DFT results

| compound | space group | case | functional | remark | highest-frequency Γ mode without LO–TO splitting [1/cm] |
|---|---|---|---|---|---|
| Sc2IrAgAl4 | Amm2 | - | MACE-MPA-0 (machine-learned potential) | without LO-TO splitting | 365 |
| LaYAl2O6 | P-3m1 | - | MACE-MPA-0 (machine-learned potential) | without LO-TO splitting | 840 |
| Sr2ScAuO6 | Fm-3m | - | SevenNet-l3i5 (machine-learned potential) | without LO-TO splitting | 730 |
| Mg2Pd2Ga | Immm | - | PET-OMat-S (machine-learned potential) | without LO-TO splitting | 273 |
| ordered Hg0.25Zn0.75S0.75Se0.25 | P3m1 | - | PET-OMAD-S (machine-learned potential) | without LO-TO splitting | 328 |
| AlB2-type CrB2 | - | +3% biaxial strain in the (0001) plane | LDA | without LO-TO splitting | 842 |
| SrZrN2 | R-3m | - | BEEF-vdW | without LO-TO splitting | 573 |
| COSe | R3m | +4.5% biaxial strain in the (10-10) plane, other dimensions held | r²SCAN+D3(BJ) | without LO-TO splitting | 2015 |
| β-BaCu2S2 | - | +1.5% uniaxial strain along [110], other dimensions held | r2SCAN | doubtful: the differences between the cells may be largely numerical noise or rounding; without LO-TO splitting | 292 |
| ordered Ba0.5Sr0.5TiO3 | Pmm2 | - | r2SCAN | without LO-TO splitting | 780 |
| Zn5CrNi2O8 | P4/mmm | - | PBEsol | without LO-TO splitting | 480 |
| KCuH3 | I4/mmm | - | PET-OMat-S (machine-learned potential) | without LO-TO splitting | 1628 |
| Na2PdS2 | Cmc2_1 | - | PBEsol | without LO-TO splitting | 331 |
| Zr3TaMo8 | R3m | - | SevenNet-0 (machine-learned potential) | without LO-TO splitting | 245 |
| L12 AgCu3 | Pm-3m | - | r2SCAN | without LO-TO splitting | 224 |
| Ca2YS3 | P-3m1 | - | HSE06 | without LO-TO splitting | 310 |